Simulation summary

Q: What does r2SCAN+rVV10 give for Tb7CoI12 (R-3, No. 148)?
A: The one-dimensional r.m.s. amplitude of vibration of terbium atoms at 0 K is 0.037 Å, the one-dimensional r.m.s. amplitude of vibration of cobalt atoms at 0 K is 0.039 Å and the one-dimensional r.m.s. amplitude of vibration of iodine atoms at 0 K is 0.046 Å.

Task: estimate the DFT (r2SCAN) result for Y3ScO6 (R-3, No. 148).
Answer: one-dimensional r.m.s. amplitude of vibration of yttrium atoms at 0 K 0.034 Å, one-dimensional r.m.s. amplitude of vibration of scandium atoms at 0 K 0.040 Å and one-dimensional r.m.s. amplitude of vibration of oxygen atoms at 0 K 0.055 Å

Q: What does DFT (r2SCAN) give for AgIrS2 (P21/m)?
A: The one-dimensional r.m.s. amplitude of vibration of silver atoms at 0 K is 0.053 Å, the one-dimensional r.m.s. amplitude of vibration of iridium atoms at 0 K is 0.026 Å and the one-dimensional r.m.s. amplitude of vibration of sulfur atoms at 0 K is 0.043 Å.

Task: estimate the DFT (r2SCAN) result for CaIr2Ge2 (I4/mmm, No. 139).
Answer: one-dimensional r.m.s. amplitude of vibration of calcium atoms at 0 K 0.052 Å, one-dimensional r.m.s. amplitude of vibration of iridium atoms at 0 K 0.029 Å and one-dimensional r.m.s. amplitude of vibration of germanium atoms at 0 K 0.036 Å

Task: estimate the DFT (r2SCAN) result for Cu6TiMoSe8 (P-42m, No. 111).
Answer: one-dimensional r.m.s. amplitude of vibration of copper atoms at 0 K 0.050 Å, one-dimensional r.m.s. amplitude of vibration of titanium atoms at 0 K 0.041 Å, one-dimensional r.m.s. amplitude of vibration of molybdenum atoms at 0 K 0.034 Å and one-dimensional r.m.s. amplitude of vibration of selenium atoms at 0 K 0.043 Å

Q: What does r2SCAN+U give for Mg2MnAsO6 (P1, No. 1)?
A: The one-dimensional r.m.s. amplitude of vibration of magnesium atoms at 0 K is 0.049 Å, the one-dimensional r.m.s. amplitude of vibration of manganese atoms at 0 K is 0.037 Å, the one-dimensional r.m.s. amplitude of vibration of arsenic atoms at 0 K is 0.031 Å and the one-dimensional r.m.s. amplitude of vibration of oxygen atoms at 0 K is 0.051 Å.

Q: What does DFT (r2SCAN) give for BaSr2TiO5 (Immm, No. 71)?
A: The one-dimensional r.m.s. amplitude of vibration of barium atoms at 0 K is 0.040 Å, the one-dimensional r.m.s. amplitude of vibration of strontium atoms at 0 K is 0.037 Å, the one-dimensional r.m.s. amplitude of vibration of titanium atoms at 0 K is 0.039 Å and the one-dimensional r.m.s. amplitude of vibration of oxygen atoms at 0 K is 0.060 Å.

Task: estimate the DFT (r2SCAN) result for TlCuZrSe3 (Cmcm, No. 63).
Answer: one-dimensional r.m.s. amplitude of vibration of thallium atoms at 0 K 0.049 Å, one-dimensional r.m.s. amplitude of vibration of copper atoms at 0 K 0.053 Å, one-dimensional r.m.s. amplitude of vibration of zirconium atoms at 0 K 0.043 Å and one-dimensional r.m.s. amplitude of vibration of selenium atoms at 0 K 0.043 Å

Q: What does DFT (r2SCAN) give for chalcopyrite CdSiAs2?
A: The one-dimensional r.m.s. amplitude of vibration of cadmium atoms at 0 K is 0.045 Å, the one-dimensional r.m.s. amplitude of vibration of silicon atoms at 0 K is 0.049 Å and the one-dimensional r.m.s. amplitude of vibration of arsenic atoms at 0 K is 0.042 Å.

Task: estimate the DFT (r2SCAN) result for Ba4RhSbO8 (Cmmm, No. 65).
Answer: one-dimensional r.m.s. amplitude of vibration of barium atoms at 0 K 0.035 Å, one-dimensional r.m.s. amplitude of vibration of rhodium atoms at 0 K 0.030 Å, one-dimensional r.m.s. amplitude of vibration of antimony atoms at 0 K 0.028 Å and one-dimensional r.m.s. amplitude of vibration of oxygen atoms at 0 K 0.061 Å

Q: What does r2SCAN+rVV10 give for Cs2Pt3S4 (Fmmm, No. 69)?
A: The one-dimensional r.m.s. amplitude of vibration of cesium atoms at 0 K is 0.048 Å, the one-dimensional r.m.s. amplitude of vibration of platinum atoms at 0 K is 0.034 Å and the one-dimensional r.m.s. amplitude of vibration of sulfur atoms at 0 K is 0.051 Å.

Q: What does DFT (r2SCAN) give for SrNbO3 (Pnma)?
A: The one-dimensional r.m.s. amplitude of vibration of strontium atoms at 0 K is 0.044 Å, the one-dimensional r.m.s. amplitude of vibration of niobium atoms at 0 K is 0.030 Å and the one-dimensional r.m.s. amplitude of vibration of oxygen atoms at 0 K is 0.058 Å.

Task: estimate the r2SCAN+rVV10 result for Ra2H2Te (I4/mmm, No. 139).
Answer: one-dimensional r.m.s. amplitude of vibration of radium atoms at 0 K 0.037 Å, one-dimensional r.m.s. amplitude of vibration of hydrogen atoms at 0 K 0.151 Å and one-dimensional r.m.s. amplitude of vibration of tellurium atoms at 0 K 0.044 Å

Q: What does DFT (r2SCAN) give for Mg3Nb6O11 (P-3m1, No. 164)?
A: The one-dimensional r.m.s. amplitude of vibration of magnesium atoms at 0 K is 0.049 Å, the one-dimensional r.m.s. amplitude of vibration of niobium atoms at 0 K is 0.030 Å and the one-dimensional r.m.s. amplitude of vibration of oxygen atoms at 0 K is 0.052 Å.

Task: estimate the DFT (r2SCAN) result for Zn2Ge3O8 (P4332).
Answer: one-dimensional r.m.s. amplitude of vibration of zinc atoms at 0 K 0.040 Å, one-dimensional r.m.s. amplitude of vibration of germanium atoms at 0 K 0.034 Å and one-dimensional r.m.s. amplitude of vibration of oxygen atoms at 0 K 0.051 Å

Task: estimate the r2SCAN+rVV10 result for Rb2NaPaTe4 (P2/m, No. 10).
Answer: one-dimensional r.m.s. amplitude of vibration of rubidium atoms at 0 K 0.056 Å, one-dimensional r.m.s. amplitude of vibration of sodium atoms at 0 K 0.078 Å, one-dimensional r.m.s. amplitude of vibration of protactinium atoms at 0 K 0.033 Å and one-dimensional r.m.s. amplitude of vibration of tellurium atoms at 0 K 0.043 Å

Task: estimate the DFT (r2SCAN) result for Sr3Ga3Ge2NbO14 (P321, No. 150).
Answer: one-dimensional r.m.s. amplitude of vibration of strontium atoms at 0 K 0.041 Å, one-dimensional r.m.s. amplitude of vibration of gallium atoms at 0 K 0.038 Å, one-dimensional r.m.s. amplitude of vibration of germanium atoms at 0 K 0.037 Å, one-dimensional r.m.s. amplitude of vibration of niobium atoms at 0 K 0.034 Å and one-dimensional r.m.s. amplitude of vibration of oxygen atoms at 0 K 0.059 Å

Q: What does DFT (r2SCAN) give for tetragonal WSi2?
A: The one-dimensional r.m.s. amplitude of vibration of tungsten atoms at 0 K is 0.024 Å and the one-dimensional r.m.s. amplitude of vibration of silicon atoms at 0 K is 0.044 Å.

Task: estimate the DFT (r2SCAN) result for KLiHfF6 (P-31c, No. 163).
Answer: one-dimensional r.m.s. amplitude of vibration of potassium atoms at 0 K 0.064 Å, one-dimensional r.m.s. amplitude of vibration of lithium atoms at 0 K 0.094 Å, one-dimensional r.m.s. amplitude of vibration of hafnium atoms at 0 K 0.038 Å and one-dimensional r.m.s. amplitude of vibration of fluorine atoms at 0 K 0.073 Å

Q: What does DFT (r2SCAN) give for SrVO2(PO4) (P2_1/c, No. 14)?
A: The one-dimensional r.m.s. amplitude of vibration of strontium atoms at 0 K is 0.042 Å, the one-dimensional r.m.s. amplitude of vibration of vanadium atoms at 0 K is 0.039 Å, the one-dimensional r.m.s. amplitude of vibration of phosphorus atoms at 0 K is 0.041 Å and the one-dimensional r.m.s. amplitude of vibration of oxygen atoms at 0 K is 0.059 Å.

Task: estimate the DFT (r2SCAN) result for Ca2GaRhO5 (Cmc21).
Answer: one-dimensional r.m.s. amplitude of vibration of calcium atoms at 0 K 0.047 Å, one-dimensional r.m.s. amplitude of vibration of gallium atoms at 0 K 0.037 Å, one-dimensional r.m.s. amplitude of vibration of rhodium atoms at 0 K 0.030 Å and one-dimensional r.m.s. amplitude of vibration of oxygen atoms at 0 K 0.054 Å

Q: What does r2SCAN+rVV10 give for Li2TeO3 (C2/c)?
A: The one-dimensional r.m.s. amplitude of vibration of lithium atoms at 0 K is 0.081 Å, the one-dimensional r.m.s. amplitude of vibration of tellurium atoms at 0 K is 0.037 Å and the one-dimensional r.m.s. amplitude of vibration of oxygen atoms at 0 K is 0.063 Å.

Q: What does DFT (r2SCAN) give for monoclinic wolframite-type CuWO4 (P2/c)?
A: The one-dimensional r.m.s. amplitude of vibration of copper atoms at 0 K is 0.041 Å, the one-dimensional r.m.s. amplitude of vibration of tungsten atoms at 0 K is 0.027 Å and the one-dimensional r.m.s. amplitude of vibration of oxygen atoms at 0 K is 0.054 Å.

Q: What does DFT (r2SCAN) give for CuZn(SO4)2 (P2_1/c, No. 14)?
A: The one-dimensional r.m.s. amplitude of vibration of copper atoms at 0 K is 0.045 Å, the one-dimensional r.m.s. amplitude of vibration of zinc atoms at 0 K is 0.044 Å, the one-dimensional r.m.s. amplitude of vibration of sulfur atoms at 0 K is 0.040 Å and the one-dimensional r.m.s. amplitude of vibration of oxygen atoms at 0 K is 0.060 Å.